At the r2SCAN+rVV10 level, initially unpassivated ZrN(100) with sulfur adsorbed to an areal density of 19.1 atoms/nm² (surface unit cell of 0.84 nm²) (remark: a rebuilt layer, which a real surface needn't reach; the slab may be too thin) shows an electron work function of 6.22 eV and a work function change relative to the unmodified surface of 3.94 eV.
According to r2SCAN+rVV10, an isolated Cr atom adsorbed at the B-type ledge of Ag(111) (triangular microfacet geometry) (remark: this method missed its lab check on metal adatoms) has an E_ads at the step foot (vs. free atom, negative = bound) of -2.537 eV.
At the r2SCAN level, an O atom (bonded to 1 In and 2 Ga; 3.72 Å from the defect) at interstitial H (charge -1; as a hydroxyl; nearest metals Ga at 2.5 Å, Ga at 2.6 Å, Ga at 2.8 Å, Ga at 3.0 Å and Ga at 3.2 Å) in amorphous In-Ga-O with In:Ga = 1:5 (remark: such values missed their lab check; a learned potential made the glass; metals trap two of the electrons, and in HSE06 such forms are almost never as stable as charge +1; includes a lasting rearrangement of the glass) shows a ¹⁷O C_Q of 5.68 MHz and a quadrupolar asymmetry of 0.86.
According to HSE06, a substitutional Zr impurity at the Al site paired with a substitutional O impurity at the N site in wurtzite aluminum nitride (charge 0, spin 1, about Cs symmetry, nucleus: N with 4 Al at 1.91 to 1.93 Å and 1 Zr at 2.69 Å, 2.69 Å from the atom with the most spin) (remark: the ground state is unsure) has an isotropic ¹⁴N hfcc of 7.74 MHz, a nitrogen-14 anisotropic hyperfine parameter (A∥ − a)/2 of -0.87 MHz, a ¹⁴N nuclear quadrupole coupling constant of 0.86 MHz, a η_EFG of 0.24, a site spin magnetisation (Voronoi-cell integration) of 0.088 electrons and a N_s↑ − N_s↓ in the atom's PAW sphere of 0.005 electrons.
At the rev-vdW-DF2 level, the reaction Ni(tmeda)Cl2* → NiCl2* + tmeda* on Al/Ni-terminated NiAl(110) precovered with 3.0 CH3CH(CH2)CH3 per nm² (1.64 nm² cell, tmeda: tetramethylethylenediamine) (remark: this method missed its lab check on clean surfaces' barriers; the path may rise further; only an estimate, as no saddle converged) shows a barrier height from the adsorbed reactant to the transition state of 0.63 eV.
At the r2SCAN+rVV10 level, the band of the antisymmetric Si-O stretch of O bonded to C and Si (mixed with the skeletal bend at Si bonded to C and three O; 2 modes per cell) at the reacting site after the step O-H* + Si(nPr)(OMe)3 → O-Si(nPr)(OMe)2* + MeOH on hydroxylated (101) face of α-cristobalite SiO2 with 4.9 OH nm⁻² present as single silanols (1.6 nm² supercell) (remark: such values missed their lab check in r2SCAN+rVV10; the product may have lower forms) shows a minimum harmonic wavenumber among the band's modes of 799 cm-1 and a highest harmonic normal-mode frequency within the band of 824 cm-1.
According to r2SCAN, Zn2SnO4 (P4122), with 12.5% of Zn replaced by W (3.1 × 10^21 cm^-3) (neutral impurity under periodic boundary conditions, site surrounded by 6 O, site-symmetry group 2, cell held at the undoped r2SCAN lattice, without spin-orbit coupling) (remark: not checked against measurements; the valence band edge is ill-defined) has a mean position of the majority-spin W d resonance in the conduction band with respect to the valence band top of 2.55 eV, a bottom of the majority-spin tungsten d band within the conduction band above the valence-band edge of 2.01 eV, a top of the majority-spin W d level in the conduction band above the valence band edge of 2.82 eV, a filling of the majority-spin W d level in the conduction band of 100 % and a W contribution to the W d level in the conduction band, majority-spin channel of 76 %.
At the r2SCAN+rVV10 level, an isolated slab with 6 metal-atom layers built from bulk P21/c Hf0.5Zr0.5O2 in the (001) orientation (Hf and Zr alternating by plane, 2×1 in-plane cell, bare surfaces, substitutional Nd on Hf (2) and O vacancies (1) per 53 Å² cell, dopants in the middle of the film) (remark: not checked against measurements) shows an energy of solution of Nd from hexagonal Nd2O3, releasing monoclinic HfO2 of 0.403 eV per Nd.
At the r2SCAN level, an O atom (bonded to 1 In, 1 Ga and 1 Zn; to 1 In and 2 Zn without the defect; 1.63 Å from the defect) at interstitial H (charge -1; as a hydroxyl; nearest metals Zn at 2.3 Å, In at 2.6 Å, Ga at 2.8 Å, In at 2.9 Å and Zn at 3.0 Å) in amorphous indium gallium zinc oxide with an atomic ratio of In:Ga:Zn = 5:1:3 (remark: not checked against measurements; a learned potential made the glass; it may ionize in a larger cell; metals trap two of the electrons, and in HSE06 such forms are almost never as stable as charge +1; without the cell's charged background, about 0.2 eV higher per unit of positive charge; with the core hole its sign may differ) shows an O 1s XPS binding energy shift (initial-state approximation) referenced to the mean of all O sites in the defect-free film of -0.43 eV and an initial-state oxygen 1s core-electron binding energy minus that of the same atom without the defect of -0.44 eV.
According to transition-state theory with Eckart tunneling on PW6B95-D3(BJ)//ωB97X-D3(BJ), the gas-phase protolysis VOCl3 + CH3CH(CH3)OH → VO(CH3CH(CH3)O)Cl2 + HCl (remark: the same calculation in ωB97M-V missed its lab check on rates) has a log10(k_∞/cm³ molecule⁻¹ s⁻¹) at 100 °C of -19.7, a log10(k_∞/cm³ molecule⁻¹ s⁻¹) at 200 °C of -18.8, a log10(k_∞/cm³ molecule⁻¹ s⁻¹) at 300 °C of -18.2 and a log10(k_∞/cm³ molecule⁻¹ s⁻¹) at 400 °C of -17.7.
At the harmonic transition-state theory on rev-vdW-DF2 level, the dissociation of adsorbed H2 into 2 adsorbed H on Al-terminated Al3Ta(110) precovered with Ta at 15.8 atoms/nm² (1.4 nm² surface supercell) (remark: this method missed its lab check on clean surfaces' barriers; an adsorbed state may be short-lived; it may split as it lands) shows a log10 k_f(200 °C) in s⁻¹ of 12.8, a log10 k_f(300 °C) in s⁻¹ of 12.7 and a log10 k_f(400 °C) in s⁻¹ of 12.7.
According to r2SCAN-D4//ωB97X-D3(BJ), the gas-phase dissociative ionization e⁻ + TaO(OH)(OtBu)2 → TaO(OH)(OtBu) + OtBu⁺ (rearranged) + 2 e⁻ (remark: not checked against measurements) has a thermochemical threshold at 0 K of 10.97 eV.